Simulation summary

According to Boltzmann equation in the hybrid HSE06, with Mg's mass set to 88.9, Mg2ZnTe3 (Cc, #9) (temperature: 300, grain: 20, mass of: Mg, mass: 88.9) has an average lattice thermal conductivity at 300 K from the Boltzmann transport equation (HSE06, mass of one element changed) of 7.50 W m-1 K-1, a lattice thermal conductivity along the most conductive direction at 300 K from the Boltzmann transport equation (HSE06, atomic mass of one element changed) of 7.94 W m-1 K-1, a lattice thermal conductivity along the least conductive direction at 300 K (BTE, HSE06, atomic mass of one element changed) of 7.12 W m-1 K-1, a ratio of maximum to minimum directional lattice thermal conductivity at 300 K from the Boltzmann transport equation with HSE06 and a modified atomic mass for one element of 1.12, a directionally averaged lattice thermal conductivity of the isotopically pure crystal at 300 K from the Boltzmann transport equation using HSE06, with an altered atomic mass for one element of 7.68 W m-1 K-1 and a mean relative phonon linewidth at 300 K (BTE, HSE06, one element's mass changed) of 1.06 %.
According to HSE, SrLuCuS3 (Cmcm, #63) has a theoretical band gap of 2.3 eV.
At the r2SCAN, of the electrons alone, at long wavelengths level, Zr3SiO8 (I-42m, #121) shows a birefringence δ of 0.069 and a refractive index (RI) of 2.149.
At the r2SCAN+rVV10 level, Gd2SnI2 (P-3m1, #164) shows an E_form of -1.3 eV atom⁻¹.
At the r2SCAN+rVV10 level, PtSnSe (P2_13, #198) shows an E_form of -0.6 eV atom⁻¹.
According to r2SCAN, with independent particles, LaScPt (P4/nmm, #129) has a k_film(193 nm) of 1.98, a real part of the film's complex refractive index at 193 nm of 1.14 and an absorber thickness for OD = 3 at λ = 193 nm of 56 nm.
According to r²SCAN, the (201) face of Cu2Se3 (Pmma, #51) has a surface energy per unit area of 0.3 J/m2.
At the r2SCAN+U level, Fe2(PO4)Cl (C2/c, #15) shows an E_form of -2.0 eV atom⁻¹.
According to r2SCAN+rVV10, the (11-2) face of Ba2BiNbO6 (C2/m, #12) has a surface energy per unit area of 0.7 J/m2.
According to r²SCAN, the (10-10) surface of Zr2InC MAX phase (P63/mmc) has a vacuum work function of 3.7 eV.
According to r²SCAN, Sc3Ni2Si3 (Cmcm) has an electrical resistivity of a square nanowire 8 nm wide at 300 K (r2SCAN, with any SOC correction) of 55.2 uOhm cm, a Drude relaxation time at 300 K (r2SCAN, with any spin-orbit correction) of 17.1 fs, a Ziman resistivity ρe-ph at T = 77 K (r²SCAN plus SOC correction, if any) of 4.98 uOhm cm, a bare plasma frequency from the r2SCAN functional, after any correction for spin-orbit effects of 2.62 eV, a temperature coefficient of the phonon-limited resistivity at 300 K (r2SCAN, with any spin-orbit correction) of 0.382 % per K and a r2SCAN electrical resistivity anisotropy ratio (max/min, including any SOC correction) of 1.95.
At the G₀W₀@r2SCAN (with r2SCAN's spin-orbit coupling added) level, BiMg2InN4 (Pmn2_1, #31) shows a theoretical smallest direct gap from G0W0 with spin-orbit coupling of 1.44 eV and a smallest vertical gap minus band gap by single-shot GW including spin-orbit effects of 0.00 eV.
According to r²SCAN, Ni9In3H2 (P-3m1, #164) has a crystallographic density Dx of 9.42 g/cm³, an energy relative to the most stable decomposition products of 21 meV atom⁻¹, a cohesive energy per atom of 3.95 eV atom⁻¹ and a density of states at the Fermi level of 0.60 per eV per atom.
According to Boltzmann equation in r2SCAN, orthorhombic Cu8GeS6 has an average frequency-normalised phonon broadening at 300 K at the r2SCAN level of 27.0 %.
At the r²SCAN level, Cu2MnTe3 (P2_1/m, #11) shows an average interband ε2 from 800 to 2500 nm of 15.0, a volume-normalized absorption cross-section of a small spherical particle in water, averaged over λ = 700–1350 nm of 11.7 μm² per μm³ and a volume-normalized absorption cross-section of a small spherical particle in water, averaged over λ = 400–700 nm of 15.8 μm² per μm³.
According to r²SCAN, the (0001) face of Sm6SbO12 (R-3, #148) has a surface energy per unit area of 0.9 J/m2.
According to r2SCAN+rVV10, with independent particles, La3ZnO (Imma, #74) has a k_film(193 nm) of 1.40 and a real part of the film's complex refractive index at 193 nm of 1.08.
At the Boltzmann equation in r2SCAN, with Sc's mass set to 88.9 level, Sc2SeO6 (P2_12_12_1, #19) (temperature: 300, mass of: Sc, mass: 88.9) shows an off-diagonal share of the phonon thermal conductivity at 300 K from r2SCAN Boltzmann transport with one atomic species assigned a different mass of 13.02 %, a four-phonon contribution to the total scattering rate of heat-carrying phonons at 300 K with one element's mass modified (BTE, r2SCAN) of 4.0 %, a κ-weighted median phonon MFP at 300 K with mass substitution on one element (Boltzmann transport, r2SCAN meta-GGA) of 31.7 nm, a BTE-calculated LTC along the a axis at 300 K using r2SCAN with one element assigned a different mass of 4.08 W m-1 K-1, a b-axis lattice thermal conductivity at 300 K (BTE, r2SCAN) with the atomic mass of one element changed of 3.34 W m-1 K-1 and a κL along c at 300 K (r2SCAN BTE, mass of one atomic species changed) of 3.63 W m-1 K-1.
According to r²SCAN, Γ phase (Fe4Zn9) has a bulk elastic modulus of 109 GPa.
According to r²SCAN, the (0001) surface of Co2Al3 (P-3m1) has a surface energy per unit area of 1.9 J/m2.
At the r²SCAN level, the (201) surface of Pr4As3Se (Cmmm) shows a surface energy per unit area of 0.7 J/m2.
According to HSE, Ca3Ge2P4 (P21/c) has an electron Fermi-surface complexity factor calculated with the HSE06 hybrid functional of 3.3, a me* (HSE06, lightest direction) of 0.34 m_0, a largest principal electron effective mass (HSE06) of 1.52 m_0, a smallest HSE06 direct gap between the first and second conduction bands near the band edge of 0.00 eV, an assured HSE06 conduction-band complexity factor of 3.1 and an assured conduction-band density of states effective mass at the HSE06 level of 0.96 m_0.
At the r²SCAN level, Cu3SnP7 (P2_1/m, #11) shows a crystallographic density Dx of 4.50 g/cm³, an energy relative to the most stable decomposition products of 19 meV atom⁻¹ and a cohesive energy per atom of 3.67 eV atom⁻¹.
According to r2SCAN+rVV10, In5SnAs3Te (P1, #1) (remark: without scattering by electrons) has a r2SCAN phonon thermal conductivity in the a direction at 300 K from Boltzmann transport theory of 6.54 W m-1 K-1, a κL along b at 300 K (r2SCAN, phonon BTE) of 6.49 W m-1 K-1, a lattice thermal conductivity along the c axis at 300 K (BTE, r2SCAN) of 6.46 W m-1 K-1, a direction-averaged phonon thermal conductivity of the isotopically pure crystal at 300 K from the Boltzmann transport equation with r2SCAN of 6.49 W m-1 K-1 and a lattice thermal conductivity along the most conductive direction at 300 K (BTE, r2SCAN) of 6.60 W m-1 K-1.